Calculated properties

Calculations on CdGaSbSe (R3m, No. 160) with r2SCAN+rVV10 yield an E_form of -0.45 eV/atom.
Calculations on LiPtH2 (P4/mmm) with r²SCAN yield an E_form of -0.43 eV/atom.
With r²SCAN, we obtain for AsO2 (Pnma, No. 62) an E_form of -1.24 eV/atom. In experiments on As2O4 (phase not stated), the formation enthalpy is -189.7 kcal/mol (298 K).
With r2SCAN+rVV10, we obtain for KCaI3 (Pnma, No. 62) an E_form of -1.79 eV/atom.